Computed values

- w-AlN:Sb with Sb at 25% of cation sites, unstressed, disorder represented by a single Al₃₆Sb₁₂N₄₈ quasirandom cell: r²SCAN+rVV10 longitudinal sound speed along c at open circuit 8.15 km/s
- wurtzite-type ZnO, (0001) film, ε_xx = ε_yy = +1%: LDA (remark: not checked against measurements) longitudinal sound speed along c at open circuit 6.38 km/s